[PET-OMat-S (machine-learned potential)] GeSiO3 [R-3]: lowest zone-center optical phonon frequency (negative if imaginary) = 142.0 cm⁻¹
[PET-OMat-S+D3(BJ) (machine-learned potential)] YScIn2N4 (yttrium scandium indium nitride) [I4/mmm], at a pressure of 16 GPa: lowest zone-center optical phonon frequency (negative if imaginary) = 126.7 cm⁻¹
[PET-OMat-S+D3(BJ) (machine-learned potential)] stibnite antimony trisulfide: lowest zone-center optical phonon frequency (negative if imaginary) = 27.51 cm⁻¹
[DFT-r2SCAN] wolframite indium tantalate, +1% strain along the [010] axis, no transverse cell relaxation: lowest zone-center optical phonon frequency (negative if imaginary) = 106.5 cm⁻¹, mean high-frequency relative permittivity = 4.501, orientationally averaged refractive index in the long-wavelength limit = 2.122
[DFT-PBEsol] MgZn2O3 (magnesium zinc oxide) [I4/mmm], biaxial ε∥ = -1.6%, (001) plane: lowest zone-center optical phonon frequency (negative if imaginary) = 126.2 cm⁻¹, direction-averaged lattice contribution to the thermal conductivity at 300 K = 13.35 W/(m K), lattice thermal conductivity perpendicular to the c axis at 300 K = 15.02 W/(m K), directionally averaged lattice thermal conductivity at 300 K without isotope scattering = 13.62 W/(m K)
[PET-OMat-S (machine-learned potential)] Mg-Ga-Al compound Mg2GaAl2 [P2/m] (remark: doubtful): lowest zone-center optical phonon frequency (negative if imaginary) = 42.87 cm⁻¹
[DFT-r2SCAN] GaAl2P3 [I-4m2], -2% biaxial strain in the (001) plane: lowest zone-center optical phonon frequency (negative if imaginary) = 117.7 cm⁻¹, direction-averaged lattice contribution to the thermal conductivity at 300 K = 50.27 W/(m K), lattice thermal conductivity perpendicular to the c axis at 300 K = 55.69 W/(m K), directionally averaged lattice thermal conductivity at 300 K without isotope scattering = 51.49 W/(m K)
[DFT-PBEsol] In3Ga2AsBi4 [Imm2] (remark: metallic, and in good metals electrons carry most of the heat; the lattice part leaves out scattering by electrons, so may be too high): lowest zone-center optical phonon frequency (negative if imaginary) = 19.56 cm⁻¹, direction-averaged lattice contribution to the thermal conductivity at 300 K = 2.305 W/(m K), directionally averaged lattice thermal conductivity at 300 K without isotope scattering = 2.309 W/(m K)
[optPBE-vdW] CaTlSCl [R3m]: lowest zone-center optical phonon frequency (negative if imaginary) = 57.71 cm⁻¹
[DFT-PBEsol] YTi2InC (yttrium titanium indium carbide) [P4/mmm]: lowest zone-center optical phonon frequency (negative if imaginary) = 84.21 cm⁻¹
[DFT-PBEsol] MnGaP2O8 [C2], in the AlGaP2O8 lattice: lowest zone-center optical phonon frequency (negative if imaginary) = 58.85 cm⁻¹
[DFT-HSE06] Ta4CoSi (tantalum cobalt silicide) [I422], ε_[110] = -1.6%, uniaxial: lowest zone-center optical phonon frequency (negative if imaginary) = 82.28 cm⁻¹